formula, functional, remark, result
a single Mo adatom on Ta(110) with Ti in a quarter of its top layer, transition-state theory on RPBE with PBEsol's prefactor, not checked against measurements; the added element's arrangement is assumed, rate per path of hopping in the easiest direction (25 °C) 12 s⁻¹
single gallium atom on the (0001) face of titanium, transition-state theory on PBEsol, "the same calculation in r2SCAN+rVV10 missed its lab check on barriers; the program warned about an electronic state; only a scale, as the barrier is under 3 kT", rate per path of hopping in the easiest direction (100 °C) 2.2e+11 s⁻¹; rate per path of hopping in the easiest direction (250 °C) 4.7e+11 s⁻¹; rate per path of hopping in the easiest direction (400 °C) 7.1e+11 s⁻¹
single gold atom on the (110) face of vanadium, transition-state theory on RPBE with PBEsol's prefactor, the same calculation in r2SCAN+rVV10 missed its lab check on barriers; the slab's magnetism may be an artefact, rate per path of hopping in the easiest direction (25 °C) 4e+07 s⁻¹; rate per path of hopping in the easiest direction (100 °C) 3e+08 s⁻¹; rate per path of hopping in the easiest direction (250 °C) 3.1e+09 s⁻¹; rate per path of hopping in the easiest direction (400 °C) 1.1e+10 s⁻¹
a single Ta adatom on W(110) under 3% of biaxial tension, transition-state theory on RPBE with r2SCAN+rVV10's prefactor, not checked against measurements, rate per path of hopping in the easiest direction (25 °C) 0.13 s⁻¹; rate per path of hopping in the easiest direction (100 °C) 55 s⁻¹; rate per path of hopping in the easiest direction (250 °C) 54000 s⁻¹; rate per path of hopping in the easiest direction (400 °C) 2.4e+06 s⁻¹
a single Ni adatom on Pd(111), transition-state theory on PBEsol, "the same calculation in r2SCAN+rVV10 missed its lab check on barriers; only a scale, as the barrier is under 3 kT", rate per path of hopping in the easiest direction (400 °C) 2.3e+11 s⁻¹
isolated Nb adatom on single-layer WSe₂, transition-state theory on r2SCAN+rVV10, "this method missed its lab check on barriers; the adatom is metastable, as it's lower once it enters or rearranges the surface; the program warned about an electronic state", rate per path of hopping in the easiest direction (25 °C) 1.5e+06 s⁻¹; rate per path of hopping in the easiest direction (100 °C) 3.6e+07 s⁻¹; rate per path of hopping in the easiest direction (250 °C) 1.3e+09 s⁻¹; rate per path of hopping in the easiest direction (400 °C) 9.4e+09 s⁻¹
single gold atom on the (100) face of iridium, transition-state theory on PBEsol with r2SCAN+rVV10's prefactor, the same calculation in r2SCAN+rVV10 missed its lab check on barriers, rate per path of hopping in the easiest direction (25 °C) 21 s⁻¹; rate per path of hopping in the easiest direction (100 °C) 3300 s⁻¹; rate per path of hopping in the easiest direction (250 °C) 1.1e+06 s⁻¹; rate per path of hopping in the easiest direction (400 °C) 2.6e+07 s⁻¹
one Ag atom adsorbed on the Mo(110) slab with an applied equibiaxial tensile strain of 3%, transition-state theory on RPBE with r2SCAN+rVV10's prefactor, "not checked against measurements; only a scale, as the barrier is under 3 kT", rate per path of hopping in the easiest direction (400 °C) 5.2e+10 s⁻¹
a single Re adatom on Au(111), transition-state theory on RPBE with r2SCAN+rVV10's prefactor, "the same calculation in r2SCAN+rVV10 missed its lab check on barriers; only a scale, as the barrier is under 3 kT", rate per path of hopping in the easiest direction (250 °C) 2e+11 s⁻¹; rate per path of hopping in the easiest direction (400 °C) 3.3e+11 s⁻¹
one Ta atom adsorbed on the Co(0001) slab with an applied equibiaxial tensile strain of 1.5%, transition-state theory on r2SCAN+rVV10 with RPBE's prefactor, not checked against measurements, rate per path of hopping in the easiest direction (25 °C) 6.4e+07 s⁻¹; rate per path of hopping in the easiest direction (100 °C) 5.2e+08 s⁻¹; rate per path of hopping in the easiest direction (250 °C) 5.6e+09 s⁻¹; rate per path of hopping in the easiest direction (400 °C) 2.1e+10 s⁻¹
a single Ag adatom on bare MgO(100), transition-state theory on rev-vdW-DF2 with r2SCAN+rVV10's prefactor, "the same calculation in r2SCAN+rVV10 missed its lab check on barriers; only a scale, as the barrier is under 3 kT", rate per path of hopping in the easiest direction (250 °C) 4.1e+10 s⁻¹; rate per path of hopping in the easiest direction (400 °C) 7.5e+10 s⁻¹
Zn on 1L 1T-SnS₂ (one adsorbed atom), transition-state theory on r2SCAN+rVV10, this method missed its lab check on barriers; may depend on the cell and k-mesh, rate per path of hopping in the easiest direction (25 °C) 7.3e-06 s⁻¹; rate per path of hopping in the easiest direction (100 °C) 0.029 s⁻¹; rate per path of hopping in the easiest direction (250 °C) 370 s⁻¹; rate per path of hopping in the easiest direction (400 °C) 69000 s⁻¹
single gold atom on the (111) face of rhodium, transition-state theory on PBEsol, "the same calculation in r2SCAN+rVV10 missed its lab check on barriers; only a scale, as the barrier is under 3 kT", rate per path of hopping in the easiest direction (400 °C) 1.1e+11 s⁻¹
"isolated Co adatom on fully H-terminated diamond(111), one H per top C atom", transition-state theory on rev-vdW-DF2, "the same calculation in r2SCAN+rVV10 missed its lab check on barriers; it may desorb before it hops; it has partly or wholly broken a bond of the surface; the prefactor is assumed, and may be tenfold off", rate per path of hopping in the easiest direction (25 °C) 1.2e-06 s⁻¹; rate per path of hopping in the easiest direction (100 °C) 0.0084 s⁻¹; rate per path of hopping in the easiest direction (250 °C) 230 s⁻¹; rate per path of hopping in the easiest direction (400 °C) 71000 s⁻¹
one Ag adatom on 4H-polytype SiC(0001) with every top Si capped by one H, transition-state theory on PBEsol with r2SCAN+rVV10's prefactor, "the same calculation in r2SCAN+rVV10 missed its lab check on barriers; only a scale, as the barrier is under 3 kT", rate per path of hopping in the easiest direction (25 °C) 8.1e+10 s⁻¹; rate per path of hopping in the easiest direction (100 °C) 1.2e+11 s⁻¹; rate per path of hopping in the easiest direction (250 °C) 1.7e+11 s⁻¹; rate per path of hopping in the easiest direction (400 °C) 2.2e+11 s⁻¹
isolated Na adatom on single-layer MoSe₂, transition-state theory on PBEsol with r2SCAN+rVV10's prefactor, "the same calculation in r2SCAN+rVV10 missed its lab check on barriers; only a scale, as the barrier is under 3 kT", rate per path of hopping in the easiest direction (25 °C) 1.6e+11 s⁻¹; rate per path of hopping in the easiest direction (100 °C) 2.9e+11 s⁻¹; rate per path of hopping in the easiest direction (250 °C) 5.4e+11 s⁻¹; rate per path of hopping in the easiest direction (400 °C) 7.6e+11 s⁻¹
single Pt atom adsorbed on the bare (1̄11) surface of monoclinic HfO₂, transition-state theory on PBEsol with r2SCAN+rVV10's prefactor, "the same calculation in r2SCAN+rVV10 missed its lab check on barriers; the adatom is metastable, as it's lower once it enters or rearranges the surface", rate per path of hopping in the easiest direction (25 °C) 2.3e-06 s⁻¹; rate per path of hopping in the easiest direction (100 °C) 0.012 s⁻¹; rate per path of hopping in the easiest direction (250 °C) 210 s⁻¹; rate per path of hopping in the easiest direction (400 °C) 47000 s⁻¹
single platinum adatom on aluminum (111) subjected to 3% in-plane biaxial compression, transition-state theory on r2SCAN+rVV10, not checked against measurements, rate per path of hopping in the easiest direction (25 °C) 2.8e+10 s⁻¹; rate per path of hopping in the easiest direction (100 °C) 6.8e+10 s⁻¹
isolated Co adatom on a pseudomorphic Pd monolayer on Cu(111), transition-state theory on RPBE with r2SCAN+rVV10's prefactor, "not checked against measurements; the adatom is metastable, as it's lower once it enters or rearranges the surface; the adatom is partly embedded, or the surface buckles under it; the added element's arrangement is assumed; only a scale, as the barrier is under 3 kT", rate per path of hopping in the easiest direction (250 °C) 1.5e+11 s⁻¹; rate per path of hopping in the easiest direction (400 °C) 2.7e+11 s⁻¹
single Pd atom adsorbed on clean GaAs(110), transition-state theory on HSE06//r2SCAN+rVV10 with r2SCAN+rVV10's prefactor, "the same calculation in r2SCAN+rVV10 missed its lab check on barriers; it lies within the top layers, so is no ordinary adatom", rate per path of hopping in the easiest direction (25 °C) 52000 s⁻¹; rate per path of hopping in the easiest direction (100 °C) 1.7e+06 s⁻¹; rate per path of hopping in the easiest direction (250 °C) 8.9e+07 s⁻¹; rate per path of hopping in the easiest direction (400 °C) 8e+08 s⁻¹
single V atom adsorbed on clean AlN(101̄0), transition-state theory on HSE06//r2SCAN+rVV10 with r2SCAN+rVV10's prefactor, "the same calculation in r2SCAN+rVV10 missed its lab check on barriers; assumes that the spin changes freely along the path; the prefactor is assumed, and may be tenfold off", rate per path of hopping in the easiest direction (25 °C) 1.9e+06 s⁻¹; rate per path of hopping in the easiest direction (100 °C) 4.8e+07 s⁻¹; rate per path of hopping in the easiest direction (250 °C) 1.9e+09 s⁻¹; rate per path of hopping in the easiest direction (400 °C) 1.4e+10 s⁻¹
single indium atom on the (111) face of platinum, transition-state theory on r2SCAN+rVV10, this method missed its lab check on barriers; the program warned about an electronic state, rate per path of hopping in the easiest direction (25 °C) 2.2e+10 s⁻¹; rate per path of hopping in the easiest direction (100 °C) 5.1e+10 s⁻¹
one W atom adsorbed on the Ag(111) slab with an applied equibiaxial tensile strain of 1.5%, transition-state theory on RPBE with r2SCAN+rVV10's prefactor, "not checked against measurements; only a scale, as the barrier is under 3 kT", rate per path of hopping in the easiest direction (25 °C) 4.4e+11 s⁻¹; rate per path of hopping in the easiest direction (100 °C) 5.3e+11 s⁻¹; rate per path of hopping in the easiest direction (250 °C) 6.5e+11 s⁻¹; rate per path of hopping in the easiest direction (400 °C) 7.2e+11 s⁻¹
"a single Mn adatom on Si(111), with one F on each top Si atom", transition-state theory on HSE06//r2SCAN+rVV10 with r2SCAN+rVV10's prefactor, "the same calculation in r2SCAN+rVV10 missed its lab check on barriers; the program warned about an electronic state; functionals disagree on its spin; an idealized termination; only a scale, as the barrier is under 3 kT", rate per path of hopping in the easiest direction (250 °C) 1.3e+11 s⁻¹; rate per path of hopping in the easiest direction (400 °C) 2.4e+11 s⁻¹